Computed values

GeSc4Te7 [P-3m1], (0001) biaxial strain, ε = +1.6% / LDA (VWN) / calculated minimum direct energy gap: 0.919 eV
Mo2SeTe3 [P3m1] / GW (G0W0@PBE) / calculated minimum direct energy gap: 1.188 eV